DFT results

Q: What does HSE06+SOC give for AlAs0.25P0.4375Sb0.3125/Ge on Ge(110) (remark: this method failed a lab check: barrier for electrons)?
A: The electron barrier from the first layer into the second is 0.165 eV.

Task: estimate the r2SCAN with HSE06 band edges result for a HfMo/a-ZrO2 stack (remark: a learned potential made the glass; doubtful).
Answer: hole barrier 4.171 eV

Task: estimate the r2SCAN+rVV10 with HSE06 band edges result for cubic AlP(100) grown on tetragonal InGaAs2(001) [zincblende (100)].
Answer: valence offset (film less substrate) -0.66 eV and conduction offset (film less substrate) 1.04 eV

Task: estimate the r2SCAN+rVV10 with HSE06 band edges result for tetragonal Cu2ZnGeS4(001) grown on tetragonal SnO(001).
Answer: valence offset (film less substrate) -0.37 eV and conduction offset (film less substrate) 1.05 eV